{"formula": "amorphous indium zinc oxide with an atomic In:Zn ratio of 1:3", "case": "Zn atom (bonded to 4 O; to 5 O without the defect; 3.48 Å from the defect) at an O vacancy with one H 3.0 Å away (charge -1; as H on metal; the missing O was bonded to 1 In and 3 Zn; the metals nearest to the vacant site are Zn at 1.4 Å, Zn at 1.5 Å, In at 2.1 Å, Zn at 2.5 Å and Zn at 3.2 Å)", "xc": "LAK on r2SCAN geometries", "remark": "such values missed their lab check; a learned potential made the glass; it may ionize in a larger cell; metals trap two of the electrons, and in HSE06 such forms are almost never as stable as charge +1", "⁶⁷Zn NMR quadrupolar coupling parameter C_Q [MHz]": 31.6}
{"formula": "amorphous oxide with a metal composition of In:Ga:Zn = 1:3:6", "case": "Zn atom (bonded to 3 O; to 4 O without the defect; 2.38 Å from the defect) at interstitial H (charge -1; as a hydroxyl; nearest metals Zn at 2.2 Å, Zn at 2.4 Å, Ga at 2.4 Å, Zn at 2.7 Å and Zn at 2.8 Å)", "xc": "LAK on r2SCAN geometries", "remark": "such values missed their lab check; a learned potential made the glass; metals trap two of the electrons, and in HSE06 such forms are almost never as stable as charge +1; includes a lasting rearrangement of the glass", "⁶⁷Zn NMR quadrupolar coupling parameter C_Q [MHz]": 20.6}
{"formula": "amorphous oxide with a metal composition of In:Ga:Zn = 1:4:1", "case": "Zn atom (bonded to 4 O; to 5 O without the defect; 2.62 Å from the defect) at interstitial H (charge -1; as H on metal; nearest metals In at 1.9 Å, Ga at 1.9 Å, Zn at 2.6 Å, Ga at 2.8 Å and Zn at 3.1 Å)", "xc": "HSE06 on r2SCAN geometries", "remark": "such values missed their lab check; a learned potential made the glass; usually not the lowest form at this charge; includes a lasting rearrangement of the glass; the sign means little, as η is near 1", "⁶⁷Zn NMR quadrupolar coupling parameter C_Q [MHz]": -29.8}
{"formula": "amorphous oxide with a metal composition of In:Ga:Zn = 5:1:6", "case": "Zn atom (bonded to 4 O; 2.93 Å from the defect) at interstitial H (charge -1; as a hydroxyl; nearest metals In at 2.6 Å, In at 2.6 Å, In at 2.6 Å, Ga at 2.7 Å and Zn at 2.9 Å)", "xc": "HSE06 on r2SCAN geometries", "remark": "such values missed their lab check; a learned potential made the glass; it may ionize in a larger cell; metals trap two of the electrons, and in HSE06 such forms are almost never as stable as charge +1; includes a lasting rearrangement of the glass", "⁶⁷Zn NMR quadrupolar coupling parameter C_Q [MHz]": 25.8}
{"formula": "low-density amorphous InGaZnO4 (4.75 g/cm³)", "case": "Zn atom (bonded to 4 O; 3.95 Å from the defect) at an O vacancy with one H 4.3 Å away (charge +1; as H on metal; the missing O was bonded to 2 In and 1 Ga; the metals nearest to the vacant site are Ga at 1.9 Å, In at 2.4 Å, In at 2.9 Å, Zn at 3.3 Å and Zn at 4.0 Å)", "xc": "HSE06 on r2SCAN geometries", "remark": "such values missed their lab check; a learned potential made the glass", "⁶⁷Zn NMR quadrupolar coupling parameter C_Q [MHz]": 18.4}
{"formula": "amorphous In-Zn oxide (In:Zn = 1:5)", "case": "Zn atom (bonded to 4 O; 3.25 Å from the defect) at interstitial H (charge -1; as H on metal; nearest metals Zn at 1.6 Å, Zn at 1.7 Å, Zn at 2.9 Å, Zn at 3.2 Å and Zn at 3.2 Å)", "xc": "HSE06 on r2SCAN geometries", "remark": "such values missed their lab check; a learned potential made the glass; usually not the lowest form at this charge; includes a lasting rearrangement of the glass", "⁶⁷Zn NMR quadrupolar coupling parameter C_Q [MHz]": 27.8}
{"formula": "amorphous oxide with a metal composition of In:Ga:Zn = 1:1:4", "case": "Zn atom (bonded to 4 O at 1.89 to 2.07 Å), no defects, quench #6", "xc": "r2SCAN with semicore states", "remark": "such values missed their lab check; a learned potential made the glass; the sign means little, as η is near 1", "⁶⁷Zn NMR quadrupolar coupling parameter C_Q [MHz]": -23.0}
{"formula": "amorphous oxide with a metal composition of In:Ga:Zn = 5:1:3", "case": "Zn atom (bonded to 4 O; to 5 O without the defect; 2.74 Å from the defect) at an O vacancy with one H 2.5 Å away (charge -1; as H on metal; the missing O was bonded to 2 In, 1 Ga and 1 Zn; the metals nearest to the vacant site are In at 1.8 Å, In at 1.9 Å, In at 2.7 Å, In at 3.3 Å and Ga at 3.6 Å)", "xc": "LAK on r2SCAN geometries", "remark": "such values missed their lab check; a learned potential made the glass; it may ionize in a larger cell; metals trap two of the electrons, and in HSE06 such forms are almost never as stable as charge +1; the sign means little, as η is near 1", "⁶⁷Zn NMR quadrupolar coupling parameter C_Q [MHz]": -20.3}
{"formula": "amorphous indium zinc oxide with an atomic In:Zn ratio of 2:1", "case": "Zn atom (bonded to 5 O at 1.90 to 2.48 Å), no defects, quench #4", "xc": "LAK on r2SCAN geometries", "remark": "such values missed their lab check; a learned potential made the glass", "⁶⁷Zn NMR quadrupolar coupling parameter C_Q [MHz]": 47.3}
{"formula": "amorphous indium zinc oxide with an atomic In:Zn ratio of 1:2", "case": "Zn atom (with a share of the trapped electrons; neighbours O at 1.92, 2.03 and 2.09 Å; nearest metal Zn at 2.58 Å; 1.6 Å from the defect) at an O vacancy (charge 0; the missing O was bonded to 3 In and 2 Zn; nearest metals Zn at 1.6 Å, In at 1.9 Å, In at 2.4 Å, Zn at 2.4 Å and In at 2.7 Å)", "xc": "DFT-r2SCAN", "remark": "such values missed their lab check; a learned potential made the glass; includes a lasting rearrangement of the glass; the sign means little, as η is near 1", "⁶⁷Zn NMR quadrupolar coupling parameter C_Q [MHz]": -13.0, "EFG asymmetry parameter η": 1}
{"formula": "amorphous oxide with a metal composition of In:Ga:Zn = 2:1:3", "case": "Zn atom (bonded to 4 O; 3.82 Å from the defect) at an O vacancy (charge +2; the missing O was bonded to 3 In and 1 Zn; nearest metals Zn at 2.1 Å, In at 2.2 Å, In at 2.4 Å, In at 2.6 Å and In at 3.5 Å)", "xc": "DFT-r2SCAN", "remark": "such values missed their lab check; a learned potential made the glass; includes a lasting rearrangement of the glass", "⁶⁷Zn NMR quadrupolar coupling parameter C_Q [MHz]": -21.0, "EFG asymmetry parameter η": 0.23}
{"formula": "amorphous In-Ga-Zn oxide (In:Ga:Zn = 1:2:1)", "case": "Zn atom (neighbours O at 1.93, 2.05 and 2.31 Å; H at 1.60 Å; nearest metal Ga at 2.83 Å; 1.6 Å from the defect) at interstitial H (charge -1; as H on metal; nearest metals Zn at 1.6 Å, Zn at 1.8 Å, Zn at 2.9 Å, In at 3.3 Å and Ga at 3.5 Å)", "xc": "LAK on r2SCAN geometries", "remark": "such values missed their lab check; a learned potential made the glass; usually not the lowest form at this charge; includes a lasting rearrangement of the glass; the sign means little, as η is near 1", "⁶⁷Zn NMR quadrupolar coupling parameter C_Q [MHz]": -28.3, "EFG asymmetry parameter η": 0.98}